compound & symmetry & theory & result \\
\hline
Fe4RhAl5 & Pmmm & r2SCAN & largest spin magnetic moment in an atom-centered sphere 2.18 μ_B \\
B$_7$NiSc$_3$ & Cmcm & r2SCAN & heat of formation -0.73 eV atom⁻¹ \\
SmPd2Ge2 & I4/mmm & r2SCAN & ε$_2$ at 0.5 eV excluding the intraband (Drude) term 39; ε$_2$ at 0.75 eV excluding the intraband (Drude) term 35; ε$_2$ at 1 eV excluding the intraband (Drude) term 24; ε$_2$ at 1.25 eV excluding the intraband (Drude) term 16; ε$_2$ at 1.5 eV excluding the intraband (Drude) term 12; ε$_2$ at 2 eV excluding the intraband (Drude) term 8.4 \\
HfNb$_2$Ti$_3$ & C2/m & r2SCAN & Hf 5d electron count per atom (filled states) 3.1; E$_F$-referenced center of mass of the occupied Hf 5d partial DOS -1.54 eV; Ti 3d electron count per atom (filled states) 2.8; E$_F$-referenced center of mass of the occupied Ti 3d partial DOS -1.16 eV; Nb 4d electron count per atom (filled states) 4.5; E$_F$-referenced center of mass of the occupied Nb 4d partial DOS -1.52 eV \\
Co$_2$FeTi & P4/mmm & r2SCAN & heat of formation -0.26 eV atom⁻¹ \\
AgLa$_2$Ni$_4$Sb$_3$ & P$\bar{4}$m2 & r2SCAN & ρλ along the worst axis 61.8 ×10⁻¹⁶ Ω m² \\
CoO$_6$Sr$_2$Te & P$\bar{1}$ & HSE06 & computed minimum direct band gap 3.30 eV; computed band gap in the presence of spin-orbit coupling 3.23 eV \\
Al$_2$CuSe$_4$ & I$\bar{4}$2m & r2SCAN & atomic volume 23.4 Å³ per atom \\
LaY2Al3 & P4/mmm & r2SCAN & ε′(633 nm) -3.6; imaginary dielectric function ε$_2$(633 nm) 30 \\
Al$_3$FePd$_2$Ti$_3$ & P$\bar{6}$2m & r2SCAN & Ti 3d contribution to N(E$_F$) in states per eV per Ti atom 0.77; Fe 3d contribution to N(E$_F$) in states per eV per Fe atom 0.35; Pd 4d contribution to N(E$_F$) in states per eV per Pd atom 0.20; Al 3p contribution to N(E$_F$) in states per eV per Al atom 0.21 \\
Ce$_2$ClH$_2$I$_3$ & P3m1 & r2SCAN+rVV10 & magnitude of m$_s$(Ce) with SOC 0.92 μ_B \\
B$_3$Pt$_7$Rh & Cm & r2SCAN & L* 80; CIELAB red-green coordinate a* 1; b* coordinate in CIELAB colour space 3; metric chroma C*$_{ab}$ 4 \\
O$_8$Sb$_3$Ta & Pc & r2SCAN & Ta 5d electron count per atom (filled states) 2.3; DOS-weighted average of E − E$_{VBM}$ over occupied Ta 5d states -4.14 eV; Sb 5s electron count per atom (filled states) 1.3; DOS-weighted average of E − E$_{VBM}$ over occupied Sb 5s states -6.37 eV; Sb 5p electron count per atom (filled states) 1.3; DOS-weighted average of E − E$_{VBM}$ over occupied Sb 5p states -4.15 eV \\
Cl$_6$Rb$_2$TlY & P2$_1$/c & r2SCAN+rVV10 & mean atoms-in-molecules (AIM) basin volume for Rb 28.5 Å3; mean atoms-in-molecules (AIM) basin volume for Tl 31.7 Å3; mean atoms-in-molecules (AIM) basin volume for Y 13.8 Å3; mean atoms-in-molecules (AIM) basin volume for Cl 35.9 Å3 \\
palladium antimonide & P2$_1$/m & r2SCAN & electric field gradient (EFG) V$_{zz}$ at palladium nuclei -2.60 ×10²¹ V/m²; (V$_{xx}$ − V$_{yy}$)/V$_{zz}$ at the Pd site 0.72; magnitude of C$_Q$(Pd) 41.5 MHz; max. NQR freq. (Pd) 11.5 MHz; electric field gradient (EFG) V$_{zz}$ at antimony nuclei -6.65 ×10²¹ V/m²; (V$_{xx}$ − V$_{yy}$)/V$_{zz}$ at the Sb site 0.13 \\
F$_2$Ge$_2$O$_3$ & P$\bar{1}$ & r2SCAN & energy above hull (E$_{hull}$) 89 meV per atom; cohesion energy 4.56 eV atom⁻¹; density ρ 5.62 g/cm3 \\